Computed values

PBEsol on r2SCAN geometries predicts that Ti substituting for Pd in Pd2Si (palladium silicide) (P-62m) (most stable of the symmetry-inequivalent sites, chemical-potential limits from the pure elements or the onset of spontaneous vacancies, other compounds neglected) (remark: not checked against measurements) has a defect formation energy of dissolved Ti, Pd-rich chemical potentials, bulk Ti reference of 0.18 eV and a defect formation energy of dissolved Ti, Si-rich chemical potentials, bulk Ti reference of -0.97 eV.

PBEsol on r2SCAN geometries predicts that an added Mn atom in a-SiCN:H (H content 39 at.%) (charge state 0, averaged over the lowest-energy site in each cell) (remark: not checked against measurements; the glass is a bond-switching model; the glass settled further in some cells) has a solution energy referenced to bulk Mn of 2.09 eV and a solution energy relative to an isolated Mn atom of -2.46 eV.

r2SCAN+rVV10 on rescaled r2SCAN geometries predicts that a Br interstitial in VSi2 (vanadium disilicide) (P6_222) (lowest-energy site, Br kicks out Si and occupies its site, Br coordinated by 5 V and 9 Si, host Si displaced off-lattice, Br referenced to HBr with H2 as by-product) (remark: not checked against measurements; the lowest interstitial has a host atom off its site, which may take a high barrier to reach; in the undisturbed crystal it would dissolve less, bind to vacancies much more strongly and perhaps move faster) has an E_sol (no ZPE) of 8.41 eV and a solution energy including r2SCAN zero-point energy of 8.41 eV.

r2SCAN+rVV10 gives one triplet O2 molecule in non-crystalline Ga2O3 (lowest-energy site in one cell, centered 2.59 Å from the nearest atom of the pristine glass, shortest O–O contact 2.58 Å) (remark: not checked against measurements; a learned potential made the glass; the search can miss sites where the gas takes an electron or reacts) a ΔE_sol (free gas → dissolved state, negative if exothermic) of -0.06 eV and a zero-point energy correction to the solution energy of 0.04 eV.

RPBE on r2SCAN geometries gives Os substituting for N in TiN (titanium mononitride) (Fm-3m) (remark: not checked against measurements) a dissolution energy of Os with bulk Os and N2 as reference states of 8.58 eV.

RPBE on r2SCAN geometries gives Re substituting for Ru in RuTi (Pm-3m) (Δμi ≤ 0 and vacancy E_f ≥ 0 as the only bounds on the rich limits, no limits from other compounds) (remark: not checked against measurements) a defect formation energy of dissolved Re, Ru-rich chemical potentials, bulk Re reference of 0.48 eV and a defect formation energy of dissolved Re, Ti-rich chemical potentials, bulk Re reference of -1.00 eV.

r²SCAN gives P trapped at a vacancy in Al (Fm-3m) (P next to 12 Al, including the vacancy's formation, P taken from P2 gas) (remark: not checked against measurements) an E_sol (no ZPE) of -0.26 eV and a ZPE-corrected solution energy of -0.28 eV.

optB86b-vdW on r2SCAN geometries predicts that Bi substituting for C in Ta2C (tantalum hemicarbide) (P-3m1) (remark: not checked against measurements) has a heat of solution of bismuth (references: bulk Bi, diamond-phase carbon) of 10.76 eV.

DD-PBE0 on r2SCAN geometries gives an excess Zn atom in non-crystalline SrTiO3 (charge state 0, averaged over the lowest-energy site in each cell) (remark: not checked against measurements; a learned potential made the glass) a solution energy relative to an isolated Zn atom of 0.64 eV.

rev-vdW-DF2 on r2SCAN+rVV10 geometries gives one He atom in non-crystalline SnO2 (most stable site in a single supercell, center 2.7 Å from the nearest unperturbed host atom, shortest guest–host distance d(He–O) = 2.71 Å) (remark: not checked against measurements; a learned potential made the glass) a ΔE_sol (free gas → dissolved state, negative if exothermic) of -0.02 eV.

optB86b-vdW on r2SCAN geometries gives In substituting for Al in Ti2AlC (P6_3/mmc) (remark: not checked against measurements) a heat of solution of indium (references: bulk In and bulk Al) of 0.16 eV.

RPBE on r2SCAN geometries gives Ni on W's site in W (Pm-3n) (the lowest of the inequivalent sites) (remark: not checked against measurements) a solution energy of Ni relative to bulk Ni of 0.54 eV.

r²SCAN predicts that Bi substituting for C in TiC (titanium monocarbide) (Fm-3m) (remark: not checked against measurements) has a heat of solution of bismuth (references: bulk Bi, diamond-phase carbon) of 8.35 eV.

optB86b-vdW on r2SCAN geometries predicts that Ti substituting for Mo in Mo3Al (Pm-3n) (Δμi ≤ 0 and vacancy E_f ≥ 0 as the only bounds on the rich limits, no limits from other compounds) (remark: not checked against measurements) has a defect formation energy of dissolved Ti, Mo-rich chemical potentials, bulk Ti reference of -0.42 eV and a defect formation energy of dissolved Ti, Al-rich chemical potentials, bulk Ti reference of -0.72 eV.

r2SCAN+rVV10 on r2SCAN geometries predicts that an interstitial metal atom, Nb, in a-SiN:H with hydrogen concentration of 20 at.% (in charge state +3, EF = (E_VBM + E_CBM)/2, averaged over the most favourable site per cell) (remark: not checked against measurements; the glass is a bond-switching model; the guest binds to a flaw of the glass in some cells) has a solution energy referenced to bulk Nb of 3.83 eV and a solution energy relative to an isolated Nb atom of -2.93 eV.

RPBE on r2SCAN geometries predicts that Hf on Ta's site in TaN (P-62m) (the lowest of the inequivalent sites, rich limits set by the pure elements or spontaneous vacancies, ignoring other compounds) (remark: not checked against measurements; may not be converged with the cell's size) has a defect formation energy of dissolved Hf, Ta-rich chemical potentials, bulk Hf reference of -1.36 eV and a defect formation energy of dissolved Hf, N-rich chemical potentials, bulk Hf reference of -3.33 eV.

optB86b-vdW on r2SCAN geometries predicts that Ca substituting for Ta in Ta4N3 (I4/mmm) (rocksalt superstructure with ordered vacancies, minimum over the inequivalent sites) (remark: not checked against measurements) has a heat of solution of calcium (references: bulk Ca and bulk Ta) of -0.16 eV.

optB86b-vdW on r2SCAN geometries gives Ag on O's site in IrO2 (P42/mnm) (rich limits set by the pure elements or spontaneous vacancies, ignoring other compounds) (remark: not checked against measurements) a defect formation energy of dissolved Ag, Ir-rich chemical potentials, bulk Ag reference of 5.35 eV and a defect formation energy of dissolved Ag, O-rich chemical potentials, bulk Ag reference of 6.77 eV.

r2SCAN+rVV10 on rescaled r2SCAN geometries predicts that He trapped at a vacancy of Rh in RhAl (rhodium aluminide) (Pm-3m) (He adjacent to 8 Al and 6 Rh, E_f(vacancy) included, reference states: He gas for the solute, pure Rh for the removed atom) (remark: not checked against measurements) has an E_sol (no ZPE) of 3.56 eV and a solution energy including r2SCAN zero-point energy of 3.66 eV.

r²SCAN predicts that an extra Mo atom in densified amorphous SiO2 (charge +3, Fermi level at mid-gap, mean over cells' lowest sites) (remark: not checked against measurements; the glass is a bond-switching model) has a solution energy referenced to bulk Mo of 6.54 eV and a solution energy relative to an isolated Mo atom of 0.92 eV.

optB86b-vdW on r2SCAN geometries gives Be substituting for Al in Ni2Al3 (P-3m1) (most stable of the symmetry-inequivalent sites) (remark: not checked against measurements) a heat of solution of beryllium (references: bulk Be and bulk Al) of 0.90 eV.

r²SCAN predicts that interstitial V in Ti2N (P42/mnm) (remark: not checked against measurements) has a solution energy of V relative to bulk V of 4.73 eV.

DD-PBE0 on r2SCAN geometries gives a single Tl impurity atom in fluorosilicate glass (FSG) (SiOF) with 7% F (charge state 0, averaged over the lowest-energy site in each cell) (remark: not checked against measurements; the glass is a bond-switching model) a solution energy relative to an isolated Tl atom of 0.12 eV.

optB86b-vdW on r2SCAN geometries gives a Li interstitial in VN (vanadium mononitride) (P-6m2) (remark: not checked against measurements) a solution energy of Li relative to bulk Li of 3.27 eV.